## clean Mo(110), surface Mo atom (bonded to 10 Mo, and to N and Sn of the adsorbate; 0.2 Å above the adsorbate-free surface's top heavy atom; one of 2 alike) beside intact adsorbed Sn(NMe2)4, coverage 0.89 per nm²
r2SCAN+rVV10 results
remark: at best metastable, as a reacted form is lower
shortest Mo–Mo bond length: 2.73 angstrom
longest Mo–Mo bond length: 3.31 angstrom
d(Mo–N_ads): 2.22 angstrom
d(Mo–Sn_ads): 2.91 angstrom